Computed values

Ni3Si (space group Pm-3m), Nb on Ni's site by r2SCAN -> Bader charge on Nb 1.18 e, Nb magnetic moment 0 μ_B, relaxation volume 10.3 Å3, shortest Nb-Ni interatomic distance 2.50 Å, shortest Nb-Si interatomic distance 2.64 Å
a single In adatom on Rh(100) by r²SCAN+rVV10 (remark: this method missed its lab check on barriers; the program warned about an electronic state) -> activation energy for adatom hopping along the easiest direction 0.551 eV
polar orthorhombic HfO2 (space group Pca2_1) with 6.25% of the cations replaced by Al and 6.25% by Nb, -2% biaxial strain relative to the polar phase's (001) plane, lowest-energy orientation for this phase, one Hf28Al2Nb2O64 SQS cell by LDA (remark: not checked against measurements) -> smallest pseudocubic lattice constant 4.842 Å, length of the middle pseudocubic axis 5.075 Å, largest pseudocubic lattice parameter 5.191 Å
Ge dangling bond backed by two Si and one Ge near the interface of SiO2 on relaxed Si0.5Ge0.5(001), 0.9 Å into the Si0.5Ge0.5 from interface 1, total charge 0, reaction: Ge• + NH3 → Ge-NH2 + H by r2SCAN (remark: one path at one site in one model; the bonds that change differ from those named; the released atom ends up bonded, not free; not checked against measurements) -> TS energy referenced to the separated reactants, neutral dangling bond and gas-phase NH3 0.84 eV, ΔEFS vs. DB⁰ + NH3(g) 0.75 eV
(-111)-oriented monoclinic ZrO2 after surface hydroxylation (4.5 × 10¹⁴ OH/cm² in bridging sites), C atom (bonded to 3 H and C) of intact adsorbed butanal, 0.75 nm⁻² coverage by PBEsol ΔSCF on r²SCAN+rVV10 geometries (remark: its lab check passed, but had no case like this; a bond of the surface opens) -> C 1s core ionization energy (relative to the vacuum level of the surface with no adsorbate, calibrated using one experimental peak) 289.94 eV
SiH2Cl2* → SiHCl2* + H* on Si-terminated C54-TiSi2(111) with preadsorbed N(CH3)2 at 3.7 nm⁻², surface cell area 1.36 nm² by rev-vdW-DF2 (remark: this method missed its lab check on clean surfaces' barriers; the layer rearranges into a higher form than its reference, and a lower one may exist; any barrier to entering the layer is left out) -> Ea,app (from the gas-phase reactant) 0.02 eV
Ru(Me-amd)2(CO)2 adsorbed on Ru/Si-terminated CsCl-type RuSi(110), Me-amd: N,N'-dimethylacetamidinate by rev-vdW-DF2 -> maximum Ru-C bond length within the adsorbate 2.13 Å, maximum C-O bond length within the adsorbate 1.19 Å
W-for-Al substitution at the Σ9 (221)[1-10] STGB of CsCl-type RuAl, Γ = 1/0.80 atoms/nm² by r2SCAN (remark: not checked against measurements; the fracture surfaces are metastable) -> Rice-Wang strengthening energy per solute atom (positive = strengthening, negative = embrittling), solute in its most stable site on either fracture surface -0.26 eV, change in the Griffith work of interfacial separation due to the solute (most stable site on either fracture surface) -0.05 J/m^2, surface segregation energy from a substitutional site in bulk RuAl, solute at its most stable site on either fracture surface (negative if bound) 0.13 eV
SiBr2I2* → SiBrI2* + Br* on Si-terminated HfSi(210) (b < c < a) by harmonic transition-state theory on RPBE//rev-vdW-DF2 (remark: an adsorbate has partly split; it probably has a faster way to split) -> log10 of the forward rate coefficient in s⁻¹ at 200 °C 10.0, log10 of the forward rate coefficient in s⁻¹ at 300 °C 10.4, log10 of the forward rate coefficient in s⁻¹ at 400 °C 10.7
the gas-phase ligand exchange Ti(CH3)I3 + Al(CH3)3 → Ti(CH3)2I2 + Al(CH3)2I by transition-state theory with Eckart tunneling on r²SCAN-D4//ωB97X-D3(BJ) (remark: not checked against measurements; a lower saddle may exist; overstated, as the saddle lies below the reactants) -> base-10 logarithm of the limiting high-pressure rate constant k∞ in cm³ molecule⁻¹ s⁻¹ at 100 °C -15.1, base-10 logarithm of the limiting high-pressure rate constant k∞ in cm³ molecule⁻¹ s⁻¹ at 200 °C -15.1, base-10 logarithm of the limiting high-pressure rate constant k∞ in cm³ molecule⁻¹ s⁻¹ at 300 °C -15.1, base-10 logarithm of the limiting high-pressure rate constant k∞ in cm³ molecule⁻¹ s⁻¹ at 400 °C -15.0
polar orthorhombic HfO2 (space group Pca2_1) with 12.5% of the cations replaced by Al and 6.25% by Mo, zero external stress, single Hf26Al4Mo2O64 SQS cell, lowest-lying free (unconstrained) switching path found, 32-f.u. cell by HSE06 on r²SCAN+rVV10 geometries (remark: the saddle is unconfirmed) -> calculated bandgap (at the transition state) 3.07 eV
reaction SiI* + H* → HI* + Si* on Si-terminated NiSi2(111) precovered with 15.6 Si per nm², surface cell area 1.15 nm² by rev-vdW-DF2 (remark: this method missed its lab check on clean surfaces' barriers; an adsorbed state may be short-lived; the surface itself rearranges; no saddle, and the path may rise further) -> energy at the proposed path's maximum minus that of the non-interacting adsorbed products 0.41 eV